1. Rh₂InPb in No. 225: r2SCAN mean atomic volume 17.6 Å3/atom